Simulation summary

Task: estimate the DFT (PBEsol) result for SrFeNS2 in #123.
Answer: DOS within ~0.2 eV of E_F 0.795 states/eV per atom, near-E_F spin polarization -55.33 % and largest on-site spin moment 1.541 μ_B

Q: What does r2SCAN+rVV10 give for ordered Sb2S1.5Se1.5 in #10?
A: The m_h* (harmonic average over directions) is 0.440 m_e.

Q: What does PET-MAD-S 1.6 (machine-learned potential) give for Sn2GeGa in #8?
A: The VRH shear modulus G is 21.66 GPa, the Young's modulus E in the Hill approximation is 57.49 GPa, the ν (Hill average) is 0.327, the polycrystalline longitudinal sound velocity is 3.505 km/s, the transverse wave speed c_T in a polycrystalline solid is 1.776 km/s and the Debye characteristic temperature from elastic data is 208.5 K.

Task: estimate the DFT (PBE) result for cotunnite HfO2 ((010) biaxial strain, ε = -2%).
Answer: longest Hf bond length in the first coordination shell 2.279 Å and strain along the (010) plane normal 1.815 %

Task: estimate the HSE06@PBE result for ordered MoS1.5Te0.5 in #156 ((0001) biaxial strain, ε = -1.5%).
Answer: computed band gap 1.1 eV

Q: What does HSE06@PBE give for ordered W0.5Mo0.5S2 in #8?
A: The computed direct band gap is 1.775 eV.
Experiment gives W0.5Mo0.5S2 (alloy, P63/mmc) a smallest direct gap of 1.86 eV (300 K, A exciton transition energy, exciton binding not added).

Task: estimate the DFT (PBEsol) result for the tungsten carbide WC in #186 (same cell size and shape as WN).
Answer: average nearest-neighbor distance ⟨d_NN⟩ 1.993 Å and average nearest-neighbor distance at the 4-coordinate C site 2.041 Å

Task: estimate the SCAN result for intermetallic Ni2AuPb in #225 (same cell size and shape as Ni2AuSn).
Answer: DOS within ~0.2 eV of E_F 0.505 states/eV per atom, average Fermi velocity 6.928 10⁵ m/s and largest on-site spin moment 0.000 μ_B